{"formula": "unsupported (-111) nanosheet comprising 5 cationic layers of m-HfO2 (P21/c)", "case": "after adsorption of 3 HCl per 44 Å² on each of the two surfaces", "xc": "LDA on r²SCAN+rVV10 geometries", "remark": "not checked against measurements", "surface energy (mean of both faces, relative to the crystal and free HCl at 0 K) [J/m^2]": -0.51, "E − E_ref (ref.: bulk monoclinic P21/c with isolated HCl at 0 K) [meV per cation]": -137.8, "binding energy per adsorbed HCl relative to the pristine film (negative for favorable binding) [eV]": -1.725}